{"compound": "Al3Sc", "space_group": "Pm-3m", "system": "randomly placed Sb atoms on Al sites, 2.9 per 100 lattice sites, or 4% of the Al sites", "method": "GGA-PBEsol", "typical Sb–Sb NN distance [Å]": 5.24, "typical interatomic distance from antimony to the closest scandium atom [Å]": 2.88, "typical interatomic distance from antimony to the closest aluminum atom [Å]": 2.92, "typical Sc–Sc NN distance [Å]": 4.08, "typical interatomic distance from scandium to the closest aluminum atom [Å]": 2.86, "typical Al–Al NN distance [Å]": 2.84}
{"compound": "nickel monoaluminide", "space_group": "Pm-3m, No. 221", "system": "random distribution of Sb on the Al sublattice, c = 2.8/100 per lattice site, or 6% relative to Al sites only", "method": "GGA-PBEsol", "typical Sb–Sb NN distance [Å]": 4.50, "typical interatomic distance from antimony to the closest aluminum atom [Å]": 2.90, "typical interatomic distance from antimony to the closest nickel atom [Å]": 2.54, "typical Al–Al NN distance [Å]": 2.83, "typical interatomic distance from aluminum to the closest nickel atom [Å]": 2.46, "typical Ni–Ni NN distance [Å]": 2.83}